{"formula": "MgBeH2F2", "sg": "C2", "xc": "r2SCAN", "remark": "doubtful: the cell and its end members may not have kept one structure", "energy of mixing from BeHF and MgHF in the I212121 structure [meV/atom]": -8.366}